When Ta4PtSnTe12 [P-1] is calculated with vdW-DF-C09, the DOS within ~0.4 eV of EF is 0.548 states/eV per atom. When CoZrGe [P4/nmm] is calculated with r2SCAN, the DOS within ~0.4 eV of EF is 0.639 states/eV per atom. We ran HSE06 on the point defect Ga_{Si} in AgRh2Si [P4/mmm] (1 in 8) and found that its DOS within ~0.4 eV of EF is 0.345 states/eV per atom. We ran AM05 on the neutral point defect V_{Zr} in Ni4ZrP2 [P4_2/mnm] (28-atom cell) and found that its DOS within ~0.4 eV of EF is 0.694 states/eV per atom. We ran r2SCAN on CoFeLaAsN [Cmc2_1] and found that its DOS within ~0.4 eV of EF is 0.610 states/eV per atom, its spin polarization near the Fermi level is -28.26 % and its maximum local spin moment is 2.875 μ_B. We ran HSE06 on the point defect Br_{Se} (site 5 of 5) in W3NbSe5Te3 [P1] (1 in 10) and found that its DOS within ~0.4 eV of EF is 0.255 states/eV per atom. When In substituting for Ag in Sr2YAg2 [P4/mbm] (1 in 12) is calculated with PBEsol, the DOS within ~0.4 eV of EF is 0.915 states/eV per atom. We ran PBEsol on the neutral point defect V_{Cu} (site 2 of 2) in Cu2NiSi [I-4m2] (32-atom cell) and found that its DOS within ~0.4 eV of EF is 0.441 states/eV per atom.